Simulation summary

r2SCAN predicts that an O vacancy in a TiN(111)/monoclinic HfO2(001)/TiN(111) stack (in m-HfO2, 7.4 Å from the outermost atomic plane of the electrode at interface 1, coordinated by 3 Hf, 6.3×10¹³ cm⁻²) (remark: one site in one model) has a charge state at the electrode's Fermi level of 0.00 e, a number of Bader electrons that the electrode gains from the defect of 0.01 and a shortest distance across the vacancy, Hf-Hf of 3.32 Å.